Computed values

compound	space group	system	measured	theory	remark	result
GaAl2Sb3	I-4m2	-	-	PET-OMat-S (machine-learned potential)	-	GH 28.66 GPa; E_VRH 71.77 GPa; elastic stiffness coefficient c11 91.34 GPa; elastic stiffness coefficient c12 18.49 GPa; elastic stiffness coefficient c13 34.99 GPa; elastic stiffness coefficient c33 74.48 GPa
VS2	-	2D sheet	-	r2SCAN	-	lowest optical-branch frequency at the BZ center (negative for an imaginary mode) 206.7 cm-1
ordered MnGa0.6Al0.4	C2/m	spin polarisation off	-	PBE	-	average DOS within approximately ±0.4 eV of the Fermi level 1.784 states/eV per atom; energy difference ΔE with respect to the ferromagnetically initialised state 487.0 meV per Mn atom
Pb2OSe	P-4m2	-	-	LAK	-	computed minimum direct energy gap 0.448 eV
CsKAgSbCl6	F-43m	-	-	r2SCAN	-	ΔEf -1.46 eV per atom
PtNiAgCu5	Pmm2	+0.75% [001] uniaxial strain	-	PBEsol	-	longest Ag bond length in the first coordination shell 2.750 Å; average transverse strain -0.316 %
MgCd3Sn2O6	P3m1	-	-	LDA	-	average DOS within approximately ±0.4 eV of the Fermi level 0.142 states/eV per atom
HfV3N4	Cmmm	-	-	PBE	doubtful	volume 9.6 Å3/atom
Ba2ZrHfO6	P4/mmm	-	-	PBE	-	computed minimum direct energy gap 3.550 eV
ordered Ge0.8Si0.2	C2/m	(100) in-plane biaxial strain of +1.6%	-	GFN1-xTB (tight binding)	-	volume 24.3 Å3/atom
Ga5Al2P2As5	R3m	+1.5% [1-100] uniaxial strain	-	PET-MAD-S 1.6+D3(BJ) (machine-learned potential)	-	elastic strain energy 1.598 meV per atom; applied uniaxial stress (σ > 0 for tension) 1.613 GPa
SnSi5Ge6	C2	-	-	AM05	-	mh* (harmonic average over directions) 0.120 mₑ
Gd2SeO	R-3m	-	-	PBEsol	-	net magnetic moment μ 0.00 μ_B/atom
Ti8C5	R-3m	-	a = 6.115, c = 14.9 Å (trigonal ordered)	PBE	-	lattice parameter along the a axis 6.135 Å; cell length c 14.88 Å; volumetric mass density 4.552 g cm⁻³; ⟨dNN⟩ 2.116 Å
Al2NP	P3m1	-2% biaxial strain in the (0001) plane	-	PBEsol	-	volume 14.5 Å3/atom
Ga5AlN6	P3m1	+1% uniaxial strain along [11-20]	-	PBEsol	-	mh* (harmonic average over directions) 0.516 mₑ; elastic strain energy 1.008 meV per atom; applied uniaxial stress (σ > 0 for tension) 2.926 GPa
In3GaSe3S	P3m1	(0001) in-plane biaxial strain of -1.5%	-	PBE+D3(BJ)	-	volume 26.9 Å3/atom
MgCd2ZnS4	Pm	+2.4% biaxial (001) strain at constant perpendicular cell length	-	PBEsol	-	mh* (harmonic average over directions) 0.445 mₑ; elastic strain energy 11.05 meV per atom; direction-averaged in-plane stress σip (positive for tension) 3.092 GPa
ordered Sc0.75Ga0.25N	P6_3mc	-	-	PBE+D2	-	computed band gap 0.99 eV
Fe2Co2PtNi	P4mm	(001) in-plane biaxial strain of +1.2%	-	MACE-MPA-0 (machine-learned potential)	-	volume 12.3 Å3/atom
Ge2Ga2Se5	P-3m1	-	-	LDA	-	ΔEf -0.36 eV per atom
MnFe7	Cmmm	(010) in-plane biaxial strain of +1%	-	PBEsol	-	net magnetic moment μ 1.96 μ_B/atom
CuZn2ScS4	I-42m	-	-	PET-MAD-S 1.6 (machine-learned potential)	-	bulk modulus B 74 GPa
IrMoO5	Amm2	(001) in-plane biaxial strain of +3%	-	MACE-MPA-0 (machine-learned potential)	-	elastic strain energy 28.56 meV per atom; direction-averaged in-plane stress σip (positive for tension) 10.54 GPa